Calculated properties

Compound & Space group & Theory & Remark & Heat of formation [eV/atom] \\
\hline
Ga3Al3P5As & Pmm2 & PBE+D3(BJ) & doubtful: it includes the strain energy of another functional's geometry & -0.46 \\